Computed values

## α-cristobalite SiO2(101) surface with 4.9 single silanol groups per nm², band of the bend of OH bonded to Hf and Si (mixed with the Hf-O stretch of OH bonded to Hf; the lower in wavenumber of 2 such; one mode per cell) at the reacting site after the step Hf-O-H* + InMe3 → Hf-O-InMe2* + CH4 (earlier: HfCl4 binds at O-H and loses Cl as HCl, then H2O replaces the grafted group's Cl with OH, releasing HCl (three times)), 1.6 nm² cell
rev-vdW-DF2 results
remark: not checked against measurements; the product may have lower forms; less sure, as it couples to atoms that were held
absolute IR intensity A per cell (E-field perpendicular to the surface): 11 km/mol

## 4H-carborundum, La_Si, 4H polytype, quasi-cubic (k) Si site, neutral, 1 unpaired electron
DFT-PBEsol results
remark: from a small supercell, whose images affect the defect strongly; the force constants are rough; sensitive to a small gap between the defect's levels
on-site spring constant k_min of lanthanum in the most compliant direction: 14.9 eV/Å²
intermediate principal on-site spring constant k_mid of lanthanum: 16.3 eV/Å²
on-site force constant of La along the stiffest direction: 19.4 eV/Å²

## ZB indium(III) phosphide, (Be_In + S_P) complex, charge 0, atom: Be with 3 P at 2.22 Å and 1 S at 2.36 Å, part of the defect
HSE06 ΔSCF on r²SCAN geometries results
remark: such values missed their lab check, which had only other elements; one k-point can split like atoms by about 0.3 eV
Be 1s XPS chemical shift vs. Be on the In site (q = -1): 0.79 eV

## single Na adatom on monolayer MoS2
rev-vdW-DF2 results
remark: the same calculation in r2SCAN+rVV10 missed its lab check on metal adatoms
Eb of the adatom relative to the free atom (negative = bound): -1.140 eV

## baddeleyite-type hafnium dioxide, (Nb_Hf + Sr_Hf) complex, in its lowest form at each charge
DFT-HSE06 results
remark: the supercell may bias an open shell's anisotropy; not checked against measurements
lowest principal value of the defect elastic dipole, q = -2, Fermi energy at the valence-band maximum (expansion positive): 8.9 eV
P2 (principal elastic dipole components ordered P1 ≤ P2 ≤ P3, positive = expansive), q = -2, EF = E_VBM: 15.3 eV
highest principal component of the elastic dipole tensor, P_max (charge state -2, Fermi level at the valence band maximum, positive for expansion of the host): 23.4 eV

## β-Ga2O3 (C2/m) with As on 1.67% of the Ga sites (6.3×10²⁰ cm⁻³), periodic array of neutral dopants, site beside 6 O, at the undoped r2SCAN lattice, site symmetry m, no spin-orbit coupling
TASK on r²SCAN geometries results
remark: not checked against measurements; another form is close in energy, and other methods may prefer it; one dopant per cell can't show mixed charge states
number of itinerant carriers in the host bands per dopant: 0.00

## a-In–Ga–Zn–O with cation ratio In:Ga:Zn = 1:3:6, Zn atom (bonded to 4 O; 3.53 Å from the defect) at an O vacancy holding two H (charge +2; as one H on metal and a hydroxyl; the missing O was bonded to 1 Ga and 3 Zn; nearest metals Ga at 1.6 Å, Zn at 2.1 Å, Zn at 2.1 Å, Zn at 2.6 Å and In at 3.4 Å)
DFT-r2SCAN results
remark: such values missed their lab check; a learned potential made the glass; the sign means little, as η is near 1
⁶⁷Zn quadrupolar coupling constant C_Q: 12.0 MHz
EFG asymmetry parameter η: 0.95

## HfZrO4 (Pc), interstitial O, net spin 1 μB at charge -1 and 0 μB at charge -2
DD-r²SCAN results
remark: one charge is never the lowest (negative U); such barriers missed their lab check, and real ones can be far lower
Eb,n (classical, CC diagram, q = -1 before capture): 0.69 eV
Marcus barrier for electron capture in charge state -1: 0.92 eV

## reaction Hf(N(CH3)2)3(Cp)* → Hf(cyclo[CCHCHCHCH])(N(CH3)2)3* + H* on Si-terminated HfSi(210) (axes b < c < a)
rev-vdW-DF2 results
remark: this method missed its lab check
activation energy from the adsorbed reactant: 0.72 eV
transition-state level on the energy profile, with the gas-phase reactant as zero: -0.90 eV

## CH3CHCH3* → CH3CHCH2* + H* on the Si/Ti-terminated C54-TiSi2(131) surface (lattice parameters a < b < c)
harmonic transition-state theory on RPBE//rev-vdW-DF2 results
200 °C forward rate constant, log10(k/s⁻¹): 7.3
300 °C forward rate constant, log10(k/s⁻¹): 8.4
400 °C forward rate constant, log10(k/s⁻¹): 9.2
log10 of the reverse rate coefficient in s⁻¹ per surface site at 300 °C, for unit coverages of the reacting species: 9.9

## nonpolar orthorhombic Pbcn polymorph of Hf0.5Zr0.5O2, clamped to the polar phase's (101) plane at +3% biaxial strain, in its own lowest orientation, one quasi-random Hf16Zr16O64 cell
DFT-r2SCAN results
remark: not checked against measurements
shortest pseudocubic lattice parameter: 4.960 Å
median of the three pseudocubic lattice parameters: 5.202 Å
largest pseudocubic lattice parameter: 5.709 Å

## zinc-blende gallium(III) arsenide, (C_As + Sn_Ga) complex, charge 0, atom: Sn with 1 C at 2.21 Å and 3 As at 2.64 Å, part of the defect
DFT-r2SCAN results
net Bader charge on Sn in the ground state: 1.00 e

## diamond cubic elemental silicon (No. 227), (In_Si + Pt_Si) complex, in its lowest form at each charge
DD-r²SCAN results
remark: the spin is unsure
charge-state transition level (0/-1) referenced to the VBM: 0.72 eV
pressure coefficient of ε(0/-1) − EV: -6 meV/GPa
pressure coefficient of the (0/-1) transition level relative to the conduction band, as depth below the CBM: -11 meV/GPa

## initially bare Nb(110), after adsorbing 9.8 O per nm², reaction O(g) → O(surface), 0.92 nm² cell
rev-vdW-DF2//r²SCAN+rVV10 results
remark: r2SCAN+rVV10 missed its lab check
mean differential reaction energy over the range from zero to this coverage: -7.82 eV

## single C atom inserted into amorphous Ta75Si25, in one cell, at the most stable site, with nearby atoms Ta 2.11, Ta 2.12, Ta 2.19, Ta 2.21, Ta 2.29, Ta 2.31 Å away
DFT-r2SCAN results
remark: a learned potential made the glass
C vib. freq. (lowest of 3, fixed host): 485 cm-1
vibrational wavenumber of C in the frozen host (intermediate of three modes): 625 cm-1
vibrational frequency ν_max of C (highest of 3 modes, fixed host): 724 cm-1

## amorphous-phase Ga2O3, Ga atom (bonded to 6 O at 1.89 to 2.25 Å), defect-free, quenched sample 7
LAK on r²SCAN geometries results
remark: such values missed their lab check; a learned potential made the glass
⁷¹Ga quadrupole coupling C_Q (eQV_zz/h): -17.5 MHz

## a-In–Ga–Zn–O with cation ratio In:Ga:Zn = 5:1:6, O atom (neighbours Zn at 2.02 Å (which has 4 O), Ga at 2.07 Å (5 O), Zn at 2.10 Å (4 O), In at 2.21 Å (5 O); 3.83 Å from the defect) at an O vacancy (charge +2; the missing O was bonded to 4 Zn; nearest metals Zn at 2.0 Å, Zn at 2.1 Å, Zn at 2.1 Å, Zn at 2.3 Å and Ga at 3.3 Å), 1 eV broadening, energy scale calibrated to ZnO's measured peak
LAK with a full core hole on r²SCAN geometries results
remark: such values missed their lab check; a learned potential made the glass
position of the 5th of 6 absorption peaks at the O K edge: 541.0 eV
position of the 6th of 6 absorption peaks at the O K edge: 546.0 eV

## a-In–Ga–Zn–O with cation ratio In:Ga:Zn = 1:2:1, O atom (bonded to 1 In, 1 Ga and 1 Zn at 1.81 to 2.11 Å) (the lower in coupling of 2 such), defect-free, quenched sample 7
r²SCAN with semicore states results
remark: such values missed their lab check; a learned potential made the glass
electric quadrupole coupling constant C_Q of the O-17 nucleus: -3.64 MHz

## amorphous In-Ga mixed oxide with a molar In-to-Ga ratio of 1:5, O atom (neighbours Ga at 1.84 Å (which has 4 O), Ga at 1.88 Å (5 O), In at 2.09 Å (4 O); 2.92 Å from the defect) at an O vacancy with one H 3.9 Å away (charge 0; as H on metal; the missing O was bonded to 1 In and 2 Ga; the metals nearest to the vacant site are Ga at 1.8 Å, In at 1.8 Å, Ga at 2.3 Å, In at 3.3 Å and Ga at 3.5 Å)
LAK on r²SCAN geometries results
remark: not checked against measurements; a learned potential made the glass; this form is never the stable one in HSE06
isotropic ¹⁷O hyperfine constant a_iso: -54.9 MHz
¹⁷O hyperfine coupling Axx (smallest-magnitude principal value): -43.4 MHz
¹⁷O hyperfine tensor eigenvalue of second-largest magnitude: -43.7 MHz
oxygen-17 principal hyperfine parameter A of largest magnitude: -77.7 MHz

## reaction 5 MoH2Cp2(g) + 3/2 Si2Cl6(g) + 29/2 H2(g) → Mo5Si3(s) + 5 CpH(g) + 25/2 C2H4(g) + 9 HCl(g)
CCSD(T) with measured sublimation enthalpies and rev-vdW-DF2's formation energy of the solid results
ΔH_298K for the reaction: 2.35 eV

## wurtzite GaN (P63mc), As on N's site next to Cd on Ga's site, charge 0, spin 1/2, about Cs symmetry, nucleus: As with 3 Ga at 2.27 to 2.28 Å and 1 Cd at 2.47 Å, part of the defect and with the most spin
DFT-HSE06 results
remark: the isotropic part lacks core polarization; in a test radical the isotropic part was over 25% off the all-electron value
isotropic hyperfine coupling to arsenic-75: 36.4 MHz
axial hyperfine interaction parameter b for ⁷⁵As (where A∥ = a + 2b): 196 MHz

## amorphous-phase InGaZnO4, In atom (with a share of the trapped electrons; neighbours O at 2.07, 2.20, 2.24 and 2.31 Å; H at 2.30 Å; nearest metal In at 2.80 Å; 1.95 Å from the defect) at an O vacancy with one H 2.3 Å away (charge -1; as H on metal; the missing O was bonded to 3 In and 1 Ga; the metals nearest to the vacant site are In at 1.9 Å, In at 1.9 Å, Ga at 2.1 Å, In at 2.6 Å and Ga at 3.6 Å)
HSE06 on r²SCAN geometries results
remark: such values missed their lab check, which had only other elements; a learned potential made the glass; it may ionize in a larger cell; metals trap two of the electrons, and in HSE06 such forms are almost never as stable as charge +1
¹¹⁵In quadrupolar coupling constant C_Q: -301 MHz
EFG asymmetry parameter η: 0.25

## reactant complex of the gas-phase ligand exchange Cu(P(CH3)3)(acac) + Zn(C2H5)2 → Cu(P(CH3)3)(C2H5) + Zn(C2H5)(acac), singlet; acac: acetylacetonate
ωB97X-D3(BJ) results
Zn–O distance (bond formed in the reaction): 2.21 Å
Mayer bond order for the zinc–oxygen bond established in the course of the reaction: 0.12

## CH2OH adsorbed on Ru(10-15) precovered with 1.8 acac per nm², 1.69 nm² cell, acac: acetylacetonate
rev-vdW-DF2 results
remark: this method missed its lab check on clean surfaces
energy of formation from CH4(g), H2O(g) and H2(g): 0.17 eV

## gaseous LaH(OEt)2⁻, doublet, anion of: diethoxohydridolanthanum
ωB97X-D3(BJ) results
center-to-ligand La-H separation: 2.237 Å
center-to-ligand La-O separation: 2.210 Å
bond angle ∠(H–La–O): 107 deg
angle O-La-O: 108 deg

## molybdenum (No. 229), Pt substituting for Mo at a ⟨100⟩ edge dislocation, Burgers vector ⟨100⟩, line along ⟨011⟩, glide plane (011), one defect per 8.9 Å of line
DFT-PBEsol results
remark: the same calculation in r2SCAN missed its lab check in other metals
defect–dislocation interaction energy, with attraction counted as positive: 1.39 eV

## Al vacancy near the interface of Si3N4 on the polar faces of Al0.25Ga0.75N, 5.8 Å into the Al0.25Ga0.75N from interface 1, the metal face, (0001), of Al0.25Ga0.75N against Si3N4, at a site bonded to 4 N
TASK results
remark: one site in one model; the same calculation in HSE06 missed its lab check
thermodynamic charge-state transition energy (0/-1) from the valence band top of Al0.25Ga0.75N: 1.20 eV
thermodynamic charge-state transition energy (-1/-2) from the valence band top of Al0.25Ga0.75N: 1.13 eV

## F-43m CdTe host with iodine incorporated at 3.12% of the tellurium lattice positions (4.5×10²⁰ cm⁻³), periodic array of neutral dopants, at the undoped r2SCAN+rVV10 lattice
DFT-r2SCAN results
remark: not checked against measurements; rough, as the carriers share unlike valleys
mean linear eigenstrain of the cell: 0.351 %
dopant lattice expansion coefficient β = (Δa/a)/N: 7.77 Å³
calculated band gap change due to dopant-induced lattice strain alone: -0.034 eV

## hafnium orthosilicate (No. 141), Be_Si, in the growth that favours it most, with chemical potentials relative to the elements of -4.85 eV for Be and -7.1 eV for Si
r²SCAN with HSE06 band edges + a polaron self-interaction correction results
remark: not checked against measurements
E_f(q = -1, EF = E_VBM): 5.11 eV

## SnF4 (001) surface, ligand transfer F* + BCl3 → Cl* + BFCl2, which hands Cl to a top Sn atom (originally bonded to 6 F; already with 2 Cl in place of as many F), 1.65 nm² cell
transition-state theory on rev-vdW-DF2//r²SCAN+rVV10 results
remark: r2SCAN+rVV10 missed its lab check on barriers; this method's largest rise lies between other states
base-10 logarithm of the forward rate per unoccupied site in s⁻¹, from the gas at 1 Torr, 150 °C: -1.5
base-10 logarithm of the forward rate per unoccupied site in s⁻¹, from the gas at 1 Torr, 250 °C: -1.2
base-10 logarithm of the forward rate per unoccupied site in s⁻¹, from the gas at 1 Torr, 350 °C: -0.9
log10(k/s⁻¹) from the adsorbed state at 150 °C: 6.5
log10(k/s⁻¹) from the adsorbed state at 250 °C: 7.3
log10(k/s⁻¹) from the adsorbed state at 350 °C: 7.9

## adsorbate-free Co(0001), surface Co atom (bonded to 9 Co, and to Cl of the adsorbate; 0.2 Å above the adsorbate-free surface's top heavy atom; one of 3 alike) beside intact adsorbed AlCl3, coverage 1.19 per nm²
r²SCAN+rVV10 results
remark: at best metastable, as a reacted form is lower
smallest bond length d(Co–Co): 2.45 Å
longest Co–Co bond: 2.54 Å
substrate–adsorbate bond distance d(Co–Cl): 2.59 Å

## amorphous Ga-Zn mixed oxide with a molar Ga-to-Zn ratio of 1:2, Zn atom (bonded to 5 O; 3.15 Å from the defect) at interstitial H (charge +1; as a hydroxyl; nearest metals Zn at 2.5 Å, Ga at 2.5 Å, Zn at 2.6 Å, Zn at 2.9 Å and Zn at 3.1 Å)
LAK on r²SCAN geometries results
remark: such values missed their lab check; a learned potential made the glass
⁶⁷Zn quadrupolar coupling constant C_Q: 17.0 MHz